First-principles data

Within PBEsol ΔSCF on r²SCAN+rVV10 geometries, a surface O atom (bonded to Si, and to Al of the adsorbate; 0.3 Å below the adsorbate-free surface's top heavy atom) beside the adsorbed product of the step O-H* + AlCl3 → O-AlCl2* + HCl on α-cristobalite SiO2(101) with 4.9 single silanols per nm² (coverage 0.61 per nm²) (remark: its lab check passed, but had no case like this; the product may have lower forms) is found to have an O 1s core ionization energy (relative to the vacuum level of the surface with no adsorbate, calibrated using one experimental peak) of 537.13 eV and a XPS chemical shift of O 1s from the substrate component of -0.81 eV.